Computed values

When the solution equilibrium [In(H₂O)₆]^3+ + C₅H₁₀NO₂S^- <=> [In(C₅H₁₀NO₂S)(H₂O)₄]^2+ + 2 H₂O with water as the solvent (ligand, in any protonation state: L-methioninate) is calculated with ωB97M-V/SMD//B3LYP-D4 with no outer waters (remark: this method missed its lab check; the method's mean absolute error on like measurements is 8.1 log units), the log₁₀ K_bind (25 °C) is 18.0 and the standard Gibbs energy of reaction (ΔrG°) at 25 °C is -102.6 kJ/mol. We ran transition-state theory with Eckart tunneling on PW6B95-D3(BJ)//ωB97X-D3(BJ) on the gas-phase reaction MoOCl4 + SiCl(OSiH3)3 → Mo(OSi(OSiH3)3)Cl5 (second reactant: a molecular model of a chloride; surface modeled: silica) (remark: not checked against measurements) and found that its log10 rate constant (cm3 molecule-1 s-1, 100 °C, high-P limit) is -31.5, its log10 rate constant (cm3 molecule-1 s-1, 200 °C, high-P limit) is -28.5, its log10 rate constant (cm3 molecule-1 s-1, 300 °C, high-P limit) is -26.5 and its log10 rate constant (cm3 molecule-1 s-1, 400 °C, high-P limit) is -25.1.